1. monoclinic VCa$_{2}$Cl$_{6}$ in C2/m, #12, scheme: MBD-FI, parts: layers: HSE06+TS (on r²SCAN+U+rVV10's structures) HSE06+TS exfoliation energy 18.9 meV Å⁻²
2. hexagonal Cu$_{3}$SrSi$_{2}$ in P6/mmm, #191, (20-21) facet: r2SCAN surface energy γ 0.81 J m-2
3. 2H delafossite CuYO$_{2}$: r²SCANh volume per atom 15.2 Å³/atom
4. orthorhombic RuCs$_{2}$O$_{4}$ in Pnma, #62, gap: HSE06, wavelength: 589, thickness: 200: r²SCAN with independent particles and HSE06's gap, at 589 nm index of refraction at λ = 589 nm (if hν is below the direct bandgap) 1.91, optical birefringence at λ = 589 nm (provided ħω is below the direct bandgap) 0.034